At the DFT-r2SCAN level, Mg_Al at the Σ5 (310)[001] STGB of CsCl-type RhAl (substituted for Al where the boundary is most open, one solute atom per 0.84 nm² of grain boundary) (remark: not checked against measurements) shows a segregation energy E_seg (zero: solute substituting in bulk RhAl, negative: bound) of -0.07 eV.